## B2 PdAl [Pm-3m], (111) top surface, current in that plane and perpendicular to [10-1], single crystal with fully diffuse surfaces
r2SCAN + a Boltzmann size-effect model results
remark: not checked against measurements; its bulk resistivity comes from a calculation that missed its lab check
thin-film resistivity at 295 K and 5 nm thickness: 15.9 μΩ·cm
thin-film resistivity at 295 K and 10 nm thickness: 11.7 μΩ·cm
thin-film resistivity at 295 K and 20 nm thickness: 9.47 μΩ·cm

## single gas-phase pair of neutral S and Rb atoms, lowest electronic state found, relative to the separate atoms
scalar-relativistic LDA results
remark: not checked against measurements
potential energy of interaction with the atoms 1.1 Å apart: 78.23 eV
potential energy of interaction with the atoms 1.2 Å apart: 50.82 eV
potential energy of interaction with the atoms 1.3 Å apart: 33.02 eV
potential energy of interaction with the atoms 1.4 Å apart: 21.58 eV
potential energy of interaction with the atoms 1.5 Å apart: 14.26 eV
potential energy of interaction with the atoms 1.6 Å apart: 9.262 eV

## AlHF2 on Al/Ni-terminated NiAl(110)
detailed balance with unit sticking on r2SCAN+rVV10//rev-vdW-DF2 results
remark: the same calculation in rev-vdW-DF2 missed its lab check on binding energies
log10 of the desorption rate constant in s⁻¹ at 200 °C: -7.1
log10 of the desorption rate constant in s⁻¹ at 300 °C: -2.9
log10 of the desorption rate constant in s⁻¹ at 400 °C: 0.0

## one excess H2O in molecular or dissociated (2 OH) form in a-InGaZnO (In/Ga/Zn = 5/1/6), at a site beside a void where it rests at charge 0 as two hydroxyls, with O bonded to Zn at 2.09 Å, In at 2.27 Å, In at 2.30 Å, and O bonded to Zn at 1.96 Å, Zn at 2.05 Å, Zn at 2.23 Å
r2SCAN meta-GGA results
remark: a learned potential made the glass; not checked against measurements, and a related check on crystals missed; one site in one model; includes a lasting rearrangement of the glass
energy of the hydroxyl pair with respect to the undissociated molecule: -0.24 eV

## amorphous InGaZnO4 (cooled at 270 K/ps), In atom (with a share of the trapped electrons; neighbours O at 2.13, 2.21, 2.25, 2.55 and 2.56 Å; nearest metal Ga at 2.62 Å; 2.05 Å from the defect) at an O vacancy holding one H (charge -1; as H on metal; the missing O was bonded to 1 In, 1 Ga and 2 Zn; nearest metals Zn at 1.8 Å, In at 2.0 Å, Ga at 2.2 Å, Zn at 2.3 Å and In at 3.4 Å)
r2SCAN meta-GGA results
remark: such values missed their lab check, which had only other elements; a learned potential made the glass; it may ionize in a larger cell; metals trap two of the electrons, and in HSE06 such forms are almost never as stable as charge +1; includes a lasting rearrangement of the glass
C_Q (e²qQ/h) of ¹¹⁵In: -417 MHz
quadrupolar asymmetry parameter ηQ: 0.17

## alpha-niobium(IV) oxide [I4_1/a, no. 88], O-site Br, on the 16f site with 3 Nb neighbours at a mean 2.04 Å
HSE06 hybrid DFT results
remark: a lower state may be missing; this method missed its lab check on levels
zero-phonon line energy E_ZPL for capture of a hole by the defect with charge 0: 1.05 eV
Franck–Condon shift for hole capture at charge 0: 0.43 eV
average phonon energy for hole capture in charge state 0: 72 meV
lower bound on the Huang–Rhys factor S for hole capture in charge state 0: 5.9
classical nonradiative hole-trapping barrier (defect charge 0 before capture): 0.23 eV
Eem (radiative h⁺ capture, initial charge 0): 0.62 eV

## pristine Cu(111), ordered monolayer of the phosphonic acid C2H7O3P (R-PO(OH)2 → RPO3H* + ½ H2, R = ethyl)
BEEF-vdW on rev-vdW-DF2 geometries results
remark: not checked against measurements; a small difference, which magnifies errors
reaction energy per additional molecule as coverage goes from 3.64 to 4.55 nm⁻² (negative if favourable): -1.3 eV
reaction energy per additional molecule as coverage goes from 4.55 to 5.21 nm⁻² (negative if favourable): 0.8 eV

## LaIr3Ge2 [P6/mmm], r2SCAN structure
r2SCAN + Boltzmann transport with a constant relaxation time results
remark: this method missed its lab check on Hall coefficients for a constant mean free path; so anisotropic that a polycrystal's value can lie far from the mean
ordinary Hall effect (OHE) coefficient in a weak a-axis magnetic field at 295 K (negative for electrons): 1.33 ×10⁻¹⁰ m³/C
low-field ordinary RH (295 K, H ∥ c): -11.6 ×10⁻¹⁰ m³/C
directionally averaged low-field Hall coefficient R0 at T = 295 K: -2.98 ×10⁻¹⁰ m³/C

## α-AlF3(11-20), reaction Al* + 3 F* + 3 Hacac(g) → Al vacancy + Al(acac)3(g) + 3 HF(g) at a top Al atom (originally bonded to 5 F), 1.39 nm² cell
r2SCAN+rVV10 results
remark: this method missed its lab check on which materials etch
energy of the overall reaction per atom removed: 3.06 eV

## cubic diamond (carbon), B–vacancy pair, in its lowest form at each charge
HSE06 hybrid DFT results
lowest principal value of the elastic dipole tensor for q = +1, EF = E_VBM (positive = expansive): 0.3 eV
intermediate principal double-force moment of the defect (elastic dipole, positive = expansive), charge +1, Fermi level at the top of the valence band: 6.6 eV
largest principal elastic dipole component, q = +1, Fermi level referenced to and set at the VBM (positive sign for lattice dilation): 6.6 eV

## gaseous EtNH2, name: ethylamine
B2GP-PLYP-D3(BJ)//ωB97X-D3(BJ) results
vertical ionization potential: 9.46 eV
IE_ad: 8.73 eV

## CHCHCHCHCHCH adsorbed on the Ni(111) surface
rev-vdW-DF2 results
net atoms-in-molecules (AIM) charge of the adsorbate: -0.81 e
adsorption-induced work function change at a coverage of one adsorbate per 0.85 nm²: -1.14 eV
highest-frequency harmonic mode of the adsorbate: 3018 cm^-1

## the aqueous cleavage of the Si-C bond of Si(OH)3-CH2SiH3 (a cluster model of SiC or SiCO) by HF, 3 further explicit waters, etchant at 1 mol/L, dissociative path
LC-ωPBE-D3(BJ)/SMD//B3LYP-D4 results
remark: this method missed its lab check; no saddle was found, so a constrained structure stands in for it
Gibbs free energy of the third transition state (Si–F bond formation with 3 H transfers) relative to the separated reactants at 25 °C: 151.7 kJ mol⁻¹

## MoS2 monolayer on a polar CuGaP2Se6 monolayer, 2×2 on 1×1 cells, the polar layer strained to fit, as the polar layer's dipole switches from away from MoS2 to toward it
rev-vdW-DF2 results
remark: not checked against measurements
area-normalised change in total energy: -1.66 meV/Å²
electrostatic potential step change, top minus bottom vacuum: 0.573 V
change in conduction band offset (MoS2 CBM minus polar-layer CBM): -0.296 eV
change in the average electrostatic potential at the MoS2 atoms relative to that at the polar-layer atoms: 0.244 V

## SiBr3I adsorbed on the Si-terminated NbSi2(10-12) surface
rev-vdW-DF2 results
remark: this method missed its lab check
binding energy to the surface (negative if bound): -0.69 eV
energy of formation from HBr(g), SiH4(g), HI(g) and H2(g): -3.60 eV

## Sc-doped polar orthorhombic ZrO2 (Pca2₁) with Sc on 6.25% of cation sites and charge-compensating vacancies on 1.56% of O sites, clamped to the polar phase's (001) plane at +3% biaxial strain, in its own lowest orientation, one quasi-random Zr30Sc2O63 cell
r2SCAN meta-GGA results
remark: not checked against measurements
energy above the polar Pca2_1 film: -22.8 meV per formula unit

## H_i near the a-Al2O3/a-InGa3Zn2O8 interface, 0.1 Å into the amorphous InGa3Zn2O8 from interface 2, bonded to 1 O at charge +1, bonded to 1 Ga + 1 In at charge -1, Fermi level at the VBM of amorphous InGa3Zn2O8, against H2 molecules
HISS results
remark: one site in one model; not checked against measurements
E^f (q = -1): 4.53 eV

## SnRhZr [P-62c, no. 190], r2SCAN structure
r2SCAN + spin-orbit coupling results
Sharvin conductance per unit area through the (0001) plane: 0.361 ×10¹⁵ S/m²
Sharvin conductance per unit area through the (10-10) plane: 0.112 ×10¹⁵ S/m²
Sharvin conductance per unit area through the (11-20) plane: 0.114 ×10¹⁵ S/m²
Sharvin conductance per unit area through the (10-11) plane: 0.248 ×10¹⁵ S/m²

## B-doped polar orthorhombic ZrO2 (Pca2₁) with B on 6.25% of cation sites and charge-compensating vacancies on 1.56% of O sites, stress-free, one quasi-random Zr30B2O63 cell, single domain, axis 1 the long one and 3 along the polarization as counted from fluorite
DFT-LDA results
remark: not checked against measurements
second-order elastic constant C44: 70 GPa
second-order elastic constant C55: 78 GPa
second-order elastic constant C66: 110 GPa

## bare Ge(100), with buckled dimers (p(2×2)), surface Ge atom (bonded to 3 Ge, and to Cl of the adsorbate; 0.5 Å below the adsorbate-free surface's top heavy atom; one of 2 alike) beside reacted Cl2 (split into 2 × Cl (on Ge)), coverage 0.78 per nm²
r2SCAN on r2SCAN+rVV10 geometries results
remark: other products may be lower
Bader effective charge of germanium in the ground state: 0.45 e
Bader charge on core-ionised Ge, counting the hole's positive charge: 0.20 e
range (max − min) of Ge 3d5/2 shifts over like atoms in the initial-state approximation: 0.19 eV

## amorphous oxide with a metal composition of In:Ga:Zn = 4:2:3, Ga atom (bonded to 5 O; 3.55 Å from the defect) at an O vacancy (charge +2; the missing O was bonded to 2 In and 2 Ga; nearest metals Ga at 2.3 Å, In at 2.3 Å, Ga at 2.6 Å, In at 2.6 Å and In at 3.4 Å)
LAK on r2SCAN geometries results
remark: such values missed their lab check; a learned potential made the glass
⁷¹Ga NMR quadrupolar coupling parameter C_Q: -21.8 MHz

## gas-phase dissociative electron attachment e⁻ + GaH2Et → GaH2⁻ + C2H5
CCSD(T)//ωB97X-D3(BJ) results
remark: not checked against measurements
reaction threshold energy from thermochemistry at 0 K: 1.86 eV

## a-InGaO (In:Ga = 2:1), O atom (bonded to 4 In; to 3 In without the defect; 2.76 Å from the defect) at interstitial H (charge -1; as H on metal; nearest metals In at 1.8 Å, In at 2.2 Å, In at 2.5 Å, In at 3.0 Å and In at 3.2 Å)
HSE06 on r2SCAN geometries results
remark: such values missed their lab check; a learned potential made the glass; usually not the lowest form at this charge; includes a lasting rearrangement of the glass
NQCC C_Q for ¹⁷O: 4.13 MHz

## 4L MoS2 with the stacking sequence AbA-CaC-AcA-CaC, sites lettered from the bottom, anions in capitals
rev-vdW-DF2 results
remark: not checked against measurements
lattice constant set equal to that of the freestanding monolayer: 3.163 angstrom
interlayer adhesion energy per interface: 22.73 meV/Å²
electrostatic potential difference (vacuum above minus vacuum below): 63.0 mV
perpendicular 2D polarization P⊥ (positive from bottom to top): 0.558 pC/m